DFT results

technetium bromide (TcBr3) (P-62m, No. 189); r²SCAN+rVV10; μ_0M_s 0.00 T; energy advantage of parallel spin alignment over the best alternative arrangement -9 meV per magnetic atom
Na2MnOF4 (Immm, No. 71); r²SCAN+U; net magnetic moment μ 0.00 μ_B/atom
cesium silver fluoride (CsAgF5) (P2_1, No. 4); r²SCAN+rVV10; calculated smallest valence-to-conduction band separation at the same k-point 1.04 eV
tetragonal Fe2B (I4/mcm); DFT (r2SCAN); density 7.41 g/cm3; energy relative to competing phases -28 meV/atom; E_coh per atom 5.42 eV atom⁻¹; total DOS at the Fermi energy 0.50 per eV per atom; vs experiment: density 7.32 g/cm³ (tetragonal)
EuRh2Be2 (I4/mmm); DFT (PBE); density 8.06 g/cm3; energy relative to competing phases 117 meV/atom; E_coh per atom 4.57 eV atom⁻¹; total DOS at the Fermi energy 1.19 per eV per atom
potassium lithium aluminum sulfide (K4LiAlS4) (I222, No. 23); DFT (PBE); E_form -1.29 eV atom⁻¹
Zr2Ti3Sb4Te (P-3m1, No. 164); DFT (r2SCAN); E_form -0.68 eV atom⁻¹
Nd2RuAl3 (R-3m); DFT (PBE); E_form -0.47 eV atom⁻¹